When S-for-Cu substitution at the metastable form of the commensurate interface of Al-terminated θ-phase CuAl2(001) with Ta-terminated WC-structured TaN(0001) (1 solute per 1.08 nm², 3:15 surface unit cell match, twist angle 15°, TaN strain 0.1% and -3.7%) is calculated with DFT (r2SCAN) (remark: not checked against measurements; an idealized interface, with no sites tried inside the TaN; the clean interface may be only metastable; a lower, rearranged form isn't counted; the host has moments that may be an artifact; the conductor would break within itself first; the fracture surfaces are metastable), the free-surface segregation energy from its most stable form, off the lattice sites beside an empty Cu site, in bulk CuAl2 (negative if bound) (solute on the CuAl2 fracture surface) is -2.58 eV.